pristine Ru(0001), reaction phenol → C6H5O* + H* (by C-H scission), 1.01 nm² surface unit cell, gas-phase pressure of 10 Pa; transition-state theory on r²SCAN+rVV10 (remark: this method missed its lab check on sticking probabilities; with estimated vibrations); log₁₀ of the Arrhenius prefactor for the surface reaction starting from the adsorbed state, in s⁻¹, at 250 °C 12.8; log10 of the first-order rate constant for reaction of the adsorbed species, in s⁻¹, at 250 °C 6.0
pristine W(110), reaction HfI4 → HfI3* + I* at a full inhibitor layer of acetylacetone (enol) (bound by Hacac → C5H7O2* + ½ H2; 2.7 per nm²), 1.48 nm² surface unit cell, gas-phase pressure of 10 Pa; transition-state theory on r²SCAN+rVV10 (remark: not checked against measurements; from a constrained structure, not a true saddle; with estimated vibrations); log₁₀ of the Arrhenius prefactor for the surface reaction starting from the adsorbed state, in s⁻¹, at 250 °C 12.1; log10 of the first-order rate constant for reaction of the adsorbed species, in s⁻¹, at 250 °C -2.5
a-Al2O3 with an OH site density of 7.2 sites/nm², reaction PH2(tBu) → PH(tBu)* + H* (PH2(tBu) = (tert-butyl)phosphine), 1.11 nm² surface unit cell, gas-phase pressure of 10 Pa; transition-state theory on r²SCAN+rVV10 (remark: this method missed its lab check on sticking probabilities; one patch of a glass that a learned potential made; the slab has a lower form; with estimated vibrations); log₁₀ of the Arrhenius prefactor for the surface reaction starting from the adsorbed state, in s⁻¹, at 250 °C 13.1; log10 of the first-order rate constant for reaction of the adsorbed species, in s⁻¹, at 250 °C -10.7
a-SiO2 with an OH site density of 4.1 sites/nm², reaction [C2H3O2]* + Ru(acac)3 → acac* + [C2H3O2]Ru(acac)2 (Ru(acac)3 = tris(acetylacetonato)ruthenium) at a full inhibitor layer of acetic acid (bound by AcOH + OH* → C2H3O2* + H2O; 3.4 per nm²), less one molecule per cell,, 1.45 nm² surface unit cell, gas-phase pressure of 10 Pa; transition-state theory on r²SCAN+rVV10 (remark: not checked against measurements; crowded by its periodic images; one patch of a glass that a learned potential made; the slab has a lower form; with estimated vibrations); log₁₀ of the Arrhenius prefactor for the surface reaction starting from the adsorbed state, in s⁻¹, at 250 °C 10.5; log10 of the first-order rate constant for reaction of the adsorbed species, in s⁻¹, at 250 °C -11.6
a-HfO2 with an OH site density of 6.7 sites/nm², reaction O-H* + HfCp(OMe)3 → O-Hf(C5H5)(OMe)2* + MeOH (HfCp(OMe)3 = (cyclopentadienyl)trimethoxohafnium) at a full inhibitor layer of bis(dimethylamino)dimethylsilane (bound by SiMe2(NMe2)2 + H* → SiC4H12N* + C2H7N; 1.7 per nm²), 1.19 nm² surface unit cell, gas-phase pressure of 10 Pa; transition-state theory on r²SCAN+rVV10 (remark: not checked against measurements; from a constrained structure, not a true saddle; includes a rearrangement of the surface; one patch of a glass that a learned potential made; the top may be a constrained point on the way into the layer; with estimated vibrations); log₁₀ of the Arrhenius prefactor for the surface reaction starting from the adsorbed state, in s⁻¹, at 250 °C 6.7; log10 of the first-order rate constant for reaction of the adsorbed species, in s⁻¹, at 250 °C -0.5
amorphous Si3N4 with 4.3×10¹⁴ cm⁻² NH2 and 4.3×10¹⁴ cm⁻² NH, reaction N-H* + HfCp(OMe)3 → N-Hf(C5H5)(OMe)2* + MeOH (HfCp(OMe)3 = (cyclopentadienyl)trimethoxohafnium) at a full inhibitor layer of acetylacetone (enol) (bound by Hacac + NH2* → C5H7O2* + NH3; 3.4 per nm²), 1.16 nm² surface unit cell, gas-phase pressure of 10 Pa; transition-state theory on r²SCAN+rVV10 (remark: not checked against measurements; from a constrained structure, not a true saddle; its edge-sharing tetrahedra may be unusually reactive; one patch of a glass that a learned potential made; the slab has a lower form; with estimated vibrations); log₁₀ of the Arrhenius prefactor for the surface reaction starting from the adsorbed state, in s⁻¹, at 250 °C 9.0; log10 of the first-order rate constant for reaction of the adsorbed species, in s⁻¹, at 250 °C -32.9
pristine Cu(111), reaction AlH3(NMe3) → AlH3* + NMe3* (AlH3(NMe3) = trihydrido(trimethylamine)aluminium), 0.88 nm² surface unit cell, gas-phase pressure of 10 Pa; transition-state theory on r²SCAN+rVV10 (remark: this method missed its lab check on sticking probabilities; the saddle may be that of another motion; with estimated vibrations); log₁₀ of the Arrhenius prefactor for the surface reaction starting from the adsorbed state, in s⁻¹, at 250 °C 12.9; log10 of the first-order rate constant for reaction of the adsorbed species, in s⁻¹, at 250 °C 5.4